Cu2PbO2 (space group C2/c), +1.12% shear strain between [001] and [010] by GGA-PBEsol => CBM effective mass 0.39 m₀
La4N2O3 (space group Pnnm) by GGA-PBE => CBM effective mass 0.70 m₀
Ge3Si3N8 (space group C2), uniaxially strained by +2.4% along [001], zero transverse strain by GLLB-SC => CBM effective mass 0.34 m₀
Al2InScN4 (space group P3m1) by GGA-PBEsol => CBM effective mass 0.28 m₀